DFT results

Formula, Symmetry, System, Functional, Remark, Result
HfZrO4, Pmmn, -1.5% biaxial strain in the (001) plane, DFT (PBEsol), doubtful, hole effective mass m_h* harmonically averaged over directions 1.162 m_0
RuNbN₂, P4/mmm, at p = 9 GPa, PET-MAD-S 1.6 (machine-learned potential), -, lowest q = 0 optical phonon frequency ν_opt (minus sign if imaginary) -225.7 cm⁻¹